Calculated properties

crystal	space group	method	result
ordered Hg0.5Cd0.5Te	P-4m2	r²SCAN	shear modulus G 14 GPa; E 37 GPa
Ag2MgSiSe2S2	C2	r²SCAN	density 4.36 g/cc; decomposition energy (negative if stable) 66 meV atom⁻¹; E_coh per atom 3.57 eV per atom